First-principles data

Pb$_3$Ir$_2$Te$_3$(31-42) surface (No. 148)
functional: r2SCAN+rVV10
surface energy γ: 0.98 J/m2